Calculated properties

Cu$_{23}$Ag$_{24}$P [P4mm], NSP calculation; r2SCAN meta-GGA; density: 9.78 g/cm³; cohesive energy: 3.33 eV/atom; states at Fermi level: 0.246 per eV per atom